Computed values

gas-phase electron-impact dissociative ionization e + NbF₅(PH₃) → NbF₅⁺ + PH₃ + 2e
functional: PBE0-D3(BJ)//ωB97X-D3(BJ)
remark: not checked against measurements
thermochemical threshold at 0 K: 13.62 eV

gas-phase dissociative ionization e⁻ + Si(iBu)F2 → Si(iBu)F + F⁺ + 2 e⁻
functional: ωB97M-V//ωB97X-D3(BJ)
remark: not checked against measurements
thermochemical threshold at 0 K: 22.45 eV

dipolar dissociation (DD) channel e⁻ + SnCl₂(AsH₃) → Cl⁻ + [SnCl(AsH₃)]⁺ + e⁻ (gas phase)
functional: B2GP-PLYP-D3(BJ)//ωB97X-D3(BJ)
remark: not checked against measurements
thermochemical threshold at 0 K: 6.81 eV

process e⁻ + AcOH → HOCO⁻ + CH₃ (DEA, gas phase), parent molecule: acetic acid
functional: ωB97M-V//ωB97X-D3(BJ)
remark: not checked against measurements
thermochemical threshold at 0 K: 2.58 eV

the gas-phase dissociative electron attachment e⁻ + CF3OCF=CF2 → CF3OCFCF + F⁻, parent molecule: perfluoro(methyl vinyl ether)
functional: PBE0-D3(BJ)//ωB97X-D3(BJ)
remark: not checked against measurements
thermochemical threshold at 0 K: 2.16 eV

gas-phase dissociative electron attachment e⁻ + Sn(iPr)(NMe2)3 → Sn(iPr)(NMe2)2⁻ + NMe2
functional: ωB97M-V//ωB97X-D3(BJ)
remark: not checked against measurements
thermochemical threshold at 0 K: 0.51 eV

gas-phase dissociative electron attachment e⁻ + IrCp(SMe2) → Ir(SMe2)⁻ + Cp
functional: PBE0-D3(BJ)//ωB97X-D3(BJ)
remark: not checked against measurements; a ground state's spin is unsure
thermochemical threshold at 0 K: 3.05 eV

NiH⁻ formation by electron attachment to gas-phase NiHI with loss of a neutral iodine atom
functional: ωB97M-V//ωB97X-D3(BJ)
remark: not checked against measurements; a ground state's spin is unsure
thermochemical threshold at 0 K: 1.76 eV

gas-phase dissociative electron attachment e⁻ + Ru(CO)3(NCMe) → Ru(CO)2(NCMe)⁻ + CO, NCMe: acetonitrile
functional: PBE0-D3(BJ)//ωB97X-D3(BJ)
remark: not checked against measurements
thermochemical threshold at 0 K: 0.84 eV

AsH(OH)⁻ formation by electron attachment to gas-phase AsH₂(OH) with loss of a neutral hydrogen atom
functional: B2GP-PLYP-D3(BJ)//ωB97X-D3(BJ)
remark: not checked against measurements
thermochemical threshold at 0 K: 1.97 eV

the gas-phase dissociative ionization e⁻ + PtBr4 → PtBr3 + Br⁺ + 2 e⁻
functional: ωB97M-V//ωB97X-D3(BJ)
remark: not checked against measurements; a ground state's spin is unsure
thermochemical threshold at 0 K: 12.93 eV

PF₃⁻ + Ni(PF₃)₃ fragmentation channel in DEA to gaseous Ni(PF₃)₄
functional: r2SCAN-D4//ωB97X-D3(BJ)
remark: not checked against measurements
thermochemical threshold at 0 K: 1.97 eV

dipolar dissociation (DD) channel e⁻ + GaFI → F⁻ + [GaI]⁺ + e⁻ (gas phase)
functional: CCSD(T)//ωB97X-D3(BJ)
remark: not checked against measurements
thermochemical threshold at 0 K: 9.02 eV

the gas-phase dissociative ionization e⁻ + TeH(CF3) → TeH⁺ + CF3 + 2 e⁻
functional: CCSD(T)//ωB97X-D3(BJ)
remark: not checked against measurements
thermochemical threshold at 0 K: 11.15 eV

the gas-phase ion-pair formation e⁻ + SnF3Cl → SnF2Cl⁺ + F⁻ + e⁻
functional: CCSD(T)//ωB97X-D3(BJ)
remark: not checked against measurements
thermochemical threshold at 0 K: 10.85 eV

gas-phase EI fragmentation pathway WO₂Cl₂ + e⁻ → WOCl₂ + O⁺ + 2e⁻
functional: r2SCAN-D4//ωB97X-D3(BJ)
remark: not checked against measurements; a ground state's spin is unsure
thermochemical threshold at 0 K: 21.02 eV

B(OH) + Cl⁻ channel of DEA to gaseous BCl(OH)
functional: CCSD(T)//ωB97X-D3(BJ)
remark: not checked against measurements
thermochemical threshold at 0 K: -0.52 eV

the gas-phase dissociative ionization e⁻ + Ru(acac)(CO) → Ru(acac)⁺ + CO + 2 e⁻, acac: acetylacetonato
functional: PBE0-D3(BJ)//ωB97X-D3(BJ)
remark: not checked against measurements
thermochemical threshold at 0 K: 9.07 eV

e + MoOClI → I + MoOCl+ + 2e (dissociative ionization, gas phase)
functional: B2GP-PLYP-D3(BJ)//ωB97X-D3(BJ)
remark: not checked against measurements
thermochemical threshold at 0 K: 11.44 eV

gas-phase dissociative electron attachment e⁻ + NEt2 → NEt + C2H5⁻, parent molecule: diethylaminyl radical
functional: B2GP-PLYP-D3(BJ)//ωB97X-D3(BJ)
remark: not checked against measurements
thermochemical threshold at 0 K: 3.39 eV

gas-phase EI fragmentation pathway MoClBr₄ + e⁻ → MoClBr₃ + Br⁺ + 2e⁻
functional: r2SCAN-D4//ωB97X-D3(BJ)
remark: not checked against measurements
thermochemical threshold at 0 K: 13.24 eV

gas-phase EI fragmentation pathway SnF₂(NH₂) + e⁻ → SnF(NH₂) + F⁺ + 2e⁻
functional: B2GP-PLYP-D3(BJ)//ωB97X-D3(BJ)
remark: not checked against measurements
thermochemical threshold at 0 K: 20.20 eV

the gas-phase dissociative electron attachment e⁻ + MoH2Cl2 → MoHCl2⁻ + H
functional: CCSD(T)//ωB97X-D3(BJ)
remark: not checked against measurements
thermochemical threshold at 0 K: 0.01 eV

e + CFClI₂ → Cl + CFI₂+ + 2e (dissociative ionization, gas phase)
functional: B2GP-PLYP-D3(BJ)//ωB97X-D3(BJ)
remark: this method's mean absolute error is over its lab check's limit
thermochemical threshold at 0 K: 10.65 eV